{"compound": "a regular Al-O bond near the interface of Al2O3 on GaN(0001)", "system": "1.6 Å into the amorphous Al2O3 from interface 1, the Ga face, (0001), of GaN against Al2O3, total charge 0, reaction: among the atoms of Al-O + HF, a step that breaks O-Al, Al-O and O-Al and forms Ga-O, O-Al, O-Al, O-Al, Al-O and Al-F", "method": "r2SCAN + transition-state theory with a kT/h prefactor", "remark": "one path at one site in one model; a more direct path may be much lower; not checked against measurements", "log10 of the forward rate per second (at 125 °C)": 0.6, "log10 of the forward rate per second (at 400 °C)": 5.9, "log10 of the reverse rate per second (at 125 °C)": -2.0, "log10 of the reverse rate per second (at 400 °C)": 4.3}
{"compound": "C dangling bond on a top-layer C_Si antisite back-bonded to three C atoms near the polar-face SiO2/4H-SiC interface (model 4)", "system": "0.9 Å into the 4H-SiC from interface 1, the Si face, (0001), of 4H-SiC against SiO2, total charge 0, reaction: among the atoms of C• + NH3, a step that breaks Si-N and forms C-N", "method": "LC-ωPBE + transition-state theory with a kT/h prefactor", "remark": "one path at one site in one model; a more direct path may be much lower; not checked against measurements", "log10 of the forward rate per second (at 125 °C)": -2.1, "log10 of the forward rate per second (at 400 °C)": 4.2}